Computed values

| compound | space group | case | functional | remark | result |
|---|---|---|---|---|---|
| 4H-SiC | P63mc | Fe on Si's site, 4H polytype, hexagonal (h) Si site, charge -1, 5 unpaired electrons, no free-carrier scattering, 1e20 defects/cm³, averaged over directions | HSE06 (partly with r2SCAN force constants) + T-matrix and Boltzmann transport | the same calculation in r2SCAN missed its lab check on dopants that give free carriers; the defect's scattering is probably a little low; leaves out scattering by the defect's spin or reorientation | lattice thermal conductivity at 300 K (with only the defect's force-constant change) 344 W/(m K) |
| ZnO (wurtzite), Li content 16.7% and Al content 16.7% of cation sites | - | zero external stress, random alloy modelled by one Zn32Li8Al8O48 SQS, no domain walls | DFT-LDA | not checked against measurements | piezoelectric constant e33 1.35 C/m²; piezoelectric constant e31 -0.58 C/m²; piezoelectric constant e15 -0.51 C/m²; piezoelectric constant e31,f of a clamped film -1.25 C/m² |
| wurtzite GaN alloyed with Gd at 4.17% of the cation sites | - | zero pressure, one Ga46Gd2N48 SQS | r2SCAN+rVV10 | this method missed its lab check | optical permittivity perpendicular to c 5.53; optical permittivity along c 5.67 |
| amorphous SiO2 network averaging 1/6 OH group per Si atom (model stoichiometry Si36O75H6) | - | one He atom, bottleneck geometry for a single cell: centre to nearest atom of the empty glass 2.05 Å, ring composition 9 Si and 9 O, shortest guest–glass separation He···O 2.33 Å | r2SCAN+rVV10 | not checked against measurements; the glass is a bond-switching model | barrier to permeation (highest point of the easiest path through the glass, relative to the free gas) 0.27 eV; barrier to diffusion (highest point of the easiest path through the glass, relative to the lowest site) 0.32 eV; zero-point correction to the barrier to permeation 0.04 eV |
| adsorbed SiCl2CH3 on Ru(0001) | - | - | rev-vdW-DF2 | - | net Bader charge on the adsorbate -0.04 e; work function change on adsorption (one adsorbate per 1.02 nm²) -0.58 eV; highest harmonic wavenumber of the adsorbate 3033 cm-1 |
| SrSnO3 with the perovskite structure | - | (110) thin film at a biaxial misfit strain of -2%, Pnma symmetry | r2SCAN+rVV10 | not checked against measurements | mean bond length of Sr 2.628 Å; shortest bond of Sr 2.465 Å; effective coordination number of Sr 8.1; largest displacement of Sr from its ideal site 0.21 Å; mean bond length of Sn 2.043 Å; shortest bond of Sn 2.021 Å |
| gaseous Ru(SiH3)Cl3 | - | - | PW6B95-D3(BJ)//ωB97X-D3(BJ) | a species has a lower, rearranged form | energy of the singlet relative to the triplet 7.3 kJ/mol |
| Ta2N | P-31m | tin replacing nitrogen (Sn_N), lowest-energy inequivalent site | optB86b-vdW on r2SCAN geometries | not checked against measurements | solution energy (against bulk Sn and N2) 10.18 eV |
| amorphous mixed oxide of indium, gallium and zinc in the atomic proportions 1:3:2 | - | O atom (bonded to 1 In, 1 Ga and 2 Zn; 3.50 Å from the defect) at an O vacancy holding one H (charge -1; as H on metal; the missing O was bonded to 1 Ga and 3 Zn; nearest metals Ga at 1.6 Å, Zn at 1.6 Å, Ga at 2.0 Å, Ga at 3.2 Å and Ga at 3.3 Å) | r2SCAN meta-GGA | not checked against measurements; a learned potential made the glass; it may ionize in a larger cell; metals trap two of the electrons, and in HSE06 such forms are almost never as stable as charge +1; without the cell's charged background, about 0.2 eV higher per unit of positive charge; with the core hole its sign may differ | initial-state O 1s binding-energy shift (relative to its element's mean in the defect-free film) -0.19 eV; initial-state O 1s binding-energy shift (relative to the same atom without the defect) -0.11 eV |
| H atom transfer from adsorbed CH3CH to the Si-terminated NbSi2(10-12) surface, leaving CH3C* | - | - | harmonic transition-state theory on r2SCAN+rVV10//rev-vdW-DF2 | the same calculation in rev-vdW-DF2 missed its lab check on barriers | log10 of the forward rate constant in s⁻¹ (200 °C) 8.2; log10 of the forward rate constant in s⁻¹ (300 °C) 9.1; log10 of the forward rate constant in s⁻¹ (400 °C) 9.7; log10 of the backward rate constant in s⁻¹ (300 °C, per site at unit coverages) 6.3 |
| Hf0.5Zr0.5O2:Gd (Pca2₁, 6.25% cation-site substitution, 1.56% of O sites vacant for charge balance) | - | Hf15Zr15Gd2O63 SQS (one configuration), (111) film, in-plane strain 0% biaxial, single domain, long axis labelled 1, polarization axis labelled 3 with its sense taken from the fluorite parent | GGA-PBEsol | not checked against measurements | elastic constant C11 357 GPa; elastic constant C22 368 GPa; elastic constant C33 363 GPa; elastic constant C23 124 GPa; elastic constant C13 115 GPa; elastic constant C12 145 GPa |
| InGaZnO4 (amorphous, quench rate = 3 K/ps) | - | In atom (bonded to 6 O at 2.09 to 2.32 Å), quenched, defect-free, sample ID 5 | r2SCAN meta-GGA | such values missed their lab check, which had only other elements; a learned potential made the glass | quadrupole coupling C_Q of ¹¹⁵In 145 MHz; field-gradient asymmetry η 0.68 |
| amorphous mixed oxide of indium, gallium and zinc in the atomic proportions 10:1:1 | - | O atom (bonded to 4 In; to 3 In without the defect; 3.45 Å from the defect) at interstitial H (charge -1; as a hydroxyl; nearest metals In at 2.6 Å, In at 2.7 Å, In at 2.7 Å, In at 2.8 Å and In at 2.9 Å) | r2SCAN meta-GGA | not checked against measurements; a learned potential made the glass; it may ionize in a larger cell; metals trap two of the electrons, and in HSE06 such forms are almost never as stable as charge +1; without the cell's charged background, about 0.2 eV higher per unit of positive charge; with the core hole its sign may differ | initial-state O 1s binding-energy shift (relative to its element's mean in the defect-free film) -0.17 eV; initial-state O 1s binding-energy shift (relative to the same atom without the defect) -0.17 eV |
| polar orthorhombic (Pca21) HfO2 | - | stress-free, single domain, axis 1 the long one and 3 along the polarization as counted from fluorite | HSE06 hybrid DFT | not checked against measurements | elastic constant C11 385 GPa; elastic constant C22 425 GPa; elastic constant C33 417 GPa; elastic constant C23 134 GPa; elastic constant C13 109 GPa; elastic constant C12 146 GPa |
| gaseous ZrFCl2 | - | name: dichlorofluorozirconium | CCSD(T)//ωB97X-D3(BJ) | not checked against measurements | adiabatic ionization energy 7.93 eV; vertical electron affinity 1.29 eV |
| amorphous mixed oxide of indium, gallium and zinc in the atomic proportions 1:1:2 | - | Ga atom (neighbours O at 1.79, 1.84, 1.92 and 1.95 Å; nearest metal Zn at 2.73 Å; 2.45 Å from the defect) at interstitial H (charge +1; as a hydroxyl; nearest metals Ga at 2.5 Å, Zn at 2.6 Å, Zn at 2.6 Å, Ga at 2.7 Å and In at 2.7 Å) | r2SCAN ΔSCF | not checked against measurements; a learned potential made the glass; without the cell's charged background, about 0.2 eV higher per unit of positive charge | core-level Ga 2p binding-energy shift (relative to its element's mean in the defect-free film) 0.16 eV |
| (0001)-oriented wurtzite-type GaN between W-terminated WN(0001) electrodes at zero bias | - | 8 cation planes thick, NiAs-type WN strained to fit the film, single domain, planes counted from the interface that the polarization points away from | r2SCAN+rVV10 | not checked against measurements; an interface reacted | out-of-plane polar cation-anion offset in cation plane 1 0.70 Å; out-of-plane polar cation-anion offset in cation plane 2 0.65 Å; out-of-plane polar cation-anion offset in cation plane 3 0.65 Å; out-of-plane polar cation-anion offset in cation plane 4 0.65 Å; out-of-plane polar cation-anion offset in cation plane 5 0.65 Å; out-of-plane polar cation-anion offset in cation plane 6 0.65 Å |
| gaseous SnH2(OMe2) | - | name: (dimethyl ether)dihydridotin | ωB97M-V//ωB97X-D3(BJ) | - | change in the cation's energy on relaxing from the neutral's geometry -0.59 eV |
| β-Ga2O3 | - | fluorine-vacancy pair (F_O–V_Ga), charge -2, on the Ga site with 4 O at 1.84 to 1.87 Å, the Ga site with 4 O at 1.84 to 1.87 Å, the Ga site with 4 O at 1.84 to 1.87 Å and the O site with 3 Ga at 1.84 to 1.94 Å | r2SCAN meta-GGA | such values missed their lab check | initial-state O 1s binding-energy shift from the perfect crystal (one atom 1.6 Å from the defect's centre, the lower in value of 2 sorts there) -1.24 eV; initial-state O 1s binding-energy shift from the perfect crystal (mean over 2 atoms 1.6 Å from the defect's centre, the higher in value of 2 sorts there) -0.55 eV; initial-state O 1s binding-energy shift from the perfect crystal (one atom 2.5 Å from the defect's centre) -1.19 eV; initial-state O 1s binding-energy shift from the perfect crystal (mean over 2 atoms 2.6 Å from the defect's centre) -1.02 eV; initial-state O 1s binding-energy shift from the perfect crystal (one atom 2.7 Å from the defect's centre) -1.28 eV; initial-state O 1s binding-energy shift from the perfect crystal (one atom 3.4 Å from the defect's centre) -1.32 eV |
| a-Al2O3 with an OH site density of 7.2 sites/nm² | - | reaction [C4H10O3Si]H* + MoO2Cl2 → [C4H10O3Si]MoO2Cl* + HCl at a full inhibitor layer of butyltrihydroxysilane (bound by Si(nBu)(OH)3 + OH* → SiC4H11O3* + H2O; 3.6 per nm²), 1.11 nm² supercell | r2SCAN+rVV10 | an unconfirmed saddle; one patch of a glass that a learned potential made; the slab has a lower form | Bader charge of the reacting O atom at the transition state -1.40 e; Bader charge of the reacting H atom at the transition state 0.51 e; Bader charge of the reacting Mo atom at the transition state 2.55 e; Bader charge of the reacting Cl atom at the transition state -0.52 e |
| clean Mo(110) | - | H2 adsorbed on a full inhibitor layer of ethanol (bound by EtOH → C2H5O* + ½ H2; 5.9 per nm²), 1.54 nm² supercell | rev-vdW-DF2//r2SCAN+rVV10 | r2SCAN+rVV10 missed its lab check on layers' densities and losses; the reference surface relaxed to a lower form | molecular adsorption energy (negative if bound) -0.05 eV |
| HfO2/SiO2 on Si(001) (model 2) | - | Si atom (bonded to 4 Si at 2.35 to 2.36 Å; 7.2 Å into the Si from the Si/SiO2 interface at the channel's lower face) in a stack | HSE06 hybrid DFT | one small model of the interface | intrinsic-atomic-orbital (IAO) charge of Si (ground state) 0.00 e |
| polar orthorhombic (Pca21) ZrO2 with Ce on 6.25% of the cation sites | - | (001) film at -2% biaxial strain, one quasi-random Zr30Ce2O64 cell, uniform polarization reversal through the tetragonal structure | r2SCAN meta-GGA | the same calculation in r2SCAN+rVV10 missed its lab check; real films switch at far lower fields | intrinsic coercive field from the path's steepest slope (forward) 9.2 MV/cm; intrinsic coercive field from the path's steepest slope (backward) 8.7 MV/cm |
| model native oxide of Mo: a-MoO3, 4.1 OH nm⁻² | - | reaction H2 → H* + H*, 1.46 nm² supercell | ωB97M-V//r2SCAN+rVV10 | r2SCAN+rVV10 missed its lab check on barriers; one patch of a glass that a learned potential made | activation barrier (from the adsorbed state) 1.72 eV; transition-state energy (relative to the separated reactants) 1.60 eV |